When cubic LiCs₂AsI₆ in Fm3̄m is calculated with r2SCAN+rVV10, the electron band mass is 0.35 m_0. We ran DFT (r2SCAN) on orthorhombic GaAu₈Sc₂ in Immm and found that its unscreened free-electron (Drude) plasma energy is 4.63 eV, its minimum principal-axis bare plasma energy ħω_p,min is 3.10 eV, its lowest-energy plasmon is 11.57 eV, its LSPR quality factor −ε′/ε″ (λ = 633 nm) is 0.41, its solar absorptance of an opaque sample is 36 % and its VLT (10 nm film) is 24 %. We ran DFT (r2SCAN) on tetragonal CdAgF₄ in I4/mcm and found that its net spin moment is 0.00 Bohr magnetons per atom. We ran r2SCAN+SOC on monoclinic HfSrGe₂O₇ in C2 and found that its valence-band spin splitting Δv is 0.00 meV and its spin splitting of the conduction band is 0.00 meV. When rhombohedral Cu₄KSb₂ in R3̄m is calculated with DFT (r2SCAN), the CIELAB lightness is 70, the CIE 1976 a* coordinate is -7, the CIELAB yellow-blue coordinate b* is -3 and the CIELAB chroma is 8. When cubic Pd₄MgY in F4̄3m is calculated with DFT (r2SCAN), the ratio of absorption cross-section to particle volume for a small sphere suspended in water at wavelengths of 400 to 700 nm is 20 μm²/μm³ and the ratio of absorption cross-section to particle volume for a small sphere suspended in water at wavelengths of 700 to 1350 nm is 4.8 μm²/μm³. We ran DFT (r2SCAN) on La2Ni3RuGa4 in P-4m2 and found that its unscreened free-electron (Drude) plasma energy is 3.62 eV, its minimum principal-axis bare plasma energy ħω_p,min is 2.61 eV, its lowest-energy plasmon is 13.45 eV, its LSPR quality factor −ε′/ε″ (λ = 633 nm) is 0.26, its solar absorptance of an opaque sample is 38 % and its VLT (10 nm film) is 26 %. When monoclinic Co₂TlO₄ in P2/m is calculated with r2SCAN+U, the electron band mass is 1.20 m_0. We ran DFT (r2SCAN) on Ti4AgIn5 in P4/mmm and found that its principal EFG component Vzz at the Ag site is 1.48 ×10²¹ V/m² and its quadrupole asymmetry parameter for silver is 0.00. When tetragonal In₄CoMg in I4/mcm is calculated with DFT (r2SCAN), the cell volume per atom is 21.3 Å^3/atom. We ran r2SCAN+U on monoclinic Fe₂YSr₃O₈ in Cm and found that its effective mass of electrons along the crystallographic b axis is 0.16 m_0 and its me* along c is 0.46 m_0. When monoclinic GaAu₂Mg₃Ca₂ in Cm is calculated with DFT (r2SCAN), the spectral width of the hyperbolic regime is 0.00 eV and the ⟨ε2^inter⟩ (800–2500 nm) is 40. When orthorhombic SnZnCo in Cmcm is calculated with DFT (r2SCAN), the PDOS(EF) of cobalt 3d orbitals per eV per atom of Co is 0.41, the PDOS(EF) of zinc 3d orbitals per eV per atom of Zn is 0.007, the PDOS(EF) of tin 5s orbitals per eV per atom of Sn is 0.020 and the PDOS(EF) of tin 5p orbitals per eV per atom of Sn is 0.12. We ran DFT (r2SCAN) on orthorhombic In₅S₅Br in Pmn2₁ and found that its electron effective mass for density of states calculations is 1.5 m_0, its electron effective density of states (Nc) at 300 K is 4.5e+19 cm^-3, its energy separation between the two lowest conduction bands is 0.00 eV, its hole effective mass is 0.83 m_0, its density-of-states mass md* for holes is 1.3 m_0 and its effective density of states at the valence band edge at 300 K is 3.5e+19 cm^-3. When rhombohedral Ir₁₂Ba₇B₁₂ in R3̄m is calculated with DFT (r2SCAN), the Ba 5p electron count per atom (filled states) is 6.0, the Ba 5p-band center vs. EF (occupied states) is -13.72 eV, the Ir 5d electron count per atom (filled states) is 8.0, the Ir 5d-band center vs. EF (occupied states) is -3.37 eV, the B 2p electron count per atom (filled states) is 2.6 and the B 2p-band center vs. EF (occupied states) is -4.15 eV. We ran r2SCAN+rVV10 on monoclinic In₃BiTe₆ in P2₁/m and found that its cell volume per atom is 32.9 Å^3/atom.